Calculated properties

Within GGA-PBEsol, neutral antisite Cu on the In sublattice in TiCu9In2 [C2/m] (36-atom cell, from the pure elements) is found to have an energy of formation of 0.57 eV.

A neutral Na-on-Al antisite in NaAlPb2O6 [R3] (40-atom cell, from the pure elements) was studied in PET-OMat-S+D3(BJ) (machine-learned potential), where its energy of formation equals 7.85 eV.

Neutral antisite S on the Se sublattice (site 7 of 7) in Zn8SSe7 [R3m] (48-atom cell, from the pure elements) was studied in r²SCAN+D3(BJ)-ATM, where its energy of formation equals -0.35 eV.

Within GGA-PBEsol, neutral antisite Cu on the Fe sublattice in Hf3Fe2Cu [P4/mmm] (24-atom cell, from the pure elements) is found to have an energy of formation of 0.63 eV.

A neutral Rh-on-Se antisite in NaRhSe2 [R-3m] (28-atom cell, from the pure elements) was studied in r²SCAN+rVV10 (remark: doubtful: it includes the strain energy of another functional's geometry), where its energy of formation equals 3.53 eV.

A neutral Zn vacancy defect in Sr2ZnGeN [P-1] (30-atom cell, from the pure elements) was studied in r²SCAN+SOC (remark: doubtful: it includes the strain energy of another functional's geometry), where its energy of formation equals -0.17 eV.

Neutral antisite As on the Rh sublattice in ZrRhAs [F-43m] (24-atom cell, from the pure elements) was studied in PET-OMat-S (machine-learned potential), where its energy of formation equals 3.91 eV.

The neutral H interstitial in BaPd2Al5 [Immm] (32-atom cell, from the pure elements) was studied in GGA-PBEsol, where its energy of formation equals -0.32 eV.

A neutral S vacancy defect (site 1 of 2) in Y8Ge3PS4 [R-3m] (32-atom cell, from the pure elements) was studied in r²SCAN, where its energy of formation equals 5.18 eV.

Neutral antisite Mo on the W sublattice in VWMoRu [F-43m] (32-atom cell, from the pure elements) was studied in HSE (remark: doubtful: it includes the strain energy of another functional's geometry), where its energy of formation equals 0.03 eV.

A neutral Ag-on-Cu antisite in AgCuAsO4 [I-4] (28-atom cell, from the pure elements) was studied in GGA-PBEsol, where its energy of formation equals 1.00 eV.

A neutral S vacancy (site 3 of 7) in ZrSn3S7Se [Pm] (36-atom cell, from the pure elements) was studied in r²SCAN (remark: doubtful: it includes the strain energy of another functional's geometry), where its energy of formation equals 1.73 eV.

A neutral Hg-on-Te antisite (next to 3 Cd and 1 Hg) in Cd5HgS4Te2 [P1] (24-atom cell, from the pure elements) was studied in HSE, where its energy of formation equals 2.16 eV.

Within rMS-RPBEl, a neutral Ti vacancy defect (site 1 of 2) in Ti3InS6 [R-3] (40-atom cell, from the pure elements) (remark: doubtful: it includes the strain energy of another functional's geometry) is found to have an energy of formation of 4.83 eV.

Within r²SCAN+D3(BJ)-ATM, a neutral Ta vacancy (site 2 of 7) in Ta7NbC4 [P3m1] (48-atom cell, from the pure elements) is found to have an energy of formation of 5.47 eV.

Within PET-OMAD-S (machine-learned potential), a neutral La vacancy defect in La2Rh4ZnGe3 [P-4m2] (30-atom cell, from the pure elements) is found to have an energy of formation of 3.80 eV.